DFT results

## Pb3SSeTe (Imm2)
GW (G0W0@r2SCAN) results
calculated band-gap energy: 0.78 eV

## BiAs<sub>7</sub>S<sub>12</sub> (#6)
DFT (LDA) results
calculated band-gap energy: 0.83 eV

## Ba<sub>2</sub>Mg<sub>4</sub>PbSn<sub>3</sub> (#115)
DFT (r2SCAN) results
calculated band-gap energy: 0.00 eV

## Hf2TiMo9 (Immm)
hybrid DFT (HSE06) results
calculated band-gap energy: 0.00 eV

## ZrTiMo<sub>2</sub>S<sub>8</sub> (#187)
rev-vdW-DF2 results
calculated band-gap energy: 0.00 eV

## K<sub>4</sub>Pt<sub>2</sub>Te<sub>3</sub>Se (#8), (100) in-plane biaxial strain of +1.6%, no out-of-plane cell relaxation
DFT (r2SCAN) results
calculated band-gap energy: 1.00 eV

## CoInAlSe<sub>4</sub> (#82)
hybrid DFT (HSE06) results
calculated band-gap energy: 2.52 eV

## Ca<sub>2</sub>N<sub>2</sub>S (#15)
DFT (LDA) results
calculated band-gap energy: 0.00 eV